When the (31-1) surface of NiPd3O8 (C2/m) (no spin) is calculated with r2SCAN, the surface energy is 1.59 J m⁻².

When VAl (Fd-3m) is calculated with r2SCAN, the formation energy is -0.15 eV per atom.

We ran phonons alone in r²SCAN, at 300 K on LuCo2Si2 (I4/mmm, #139) and found that its electronic mean free path ℓ at T = 300 K calculated with r²SCAN is 13.5 nm.

We ran PBEsol on In3O2 (P-3m1, #164) and found that its formation energy is -1.04 eV per atom.

We ran r2SCAN on ScMnCo4Al2 (P4/mmm, #123) and found that its bulk modulus B_0 is 145 GPa.

When Hf3TaBe4Ge4 (P-6m2, #187) is calculated with r2SCAN, the calculated density is 10.09 g/cm^3, the cohesive energy (E_coh) is 5.26 eV per atom and the electronic DOS g(E_F) is 0.219 per eV per atom.

When SrLa2Nb2WO12 (C2/c, #15) is calculated with r2SCAN, the energy relative to the most stable decomposition products is 5 meV/atom and the cohesive energy (E_coh) is 6.83 eV per atom.

When Sc2TiO5 (Cmcm, #63) is calculated with DD-r²SCANH, the DD-r2SCANH minimum direct gap minus fundamental gap is 0.09 eV.